r2SCAN on HSE06 geometries predicts that rhodium substituting for hafnium in m-HfO2 (charge 0, spin 1/2, about C1 symmetry, nucleus: O with 1 Rh at 1.91 Å and 2 Hf at 2.09 to 2.16 Å, 1.91 Å from the atom with the most spin) has a ¹⁷O CQ of -5.61 MHz and an integrated spin magnetization in the atom's Voronoi volume of 0.108 electrons.
r2SCAN on HSE06 geometries gives cobalt substituting for zirconium in monoclinic ZrO2 (space group P21/c, monoclinic) (charge +2, spin 5/2, about C1 symmetry, nucleus: O with 1 Co at 2.18 Å and 2 Zr at 2.25 to 2.30 Å, 2.18 Å from the atom with the most spin) (remark: a lower, rearranged state exists; the ground state is unsure) a ¹⁷O CQ of -12.9 MHz and an integrated spin magnetization in the atom's Voronoi volume of 0.938 electrons.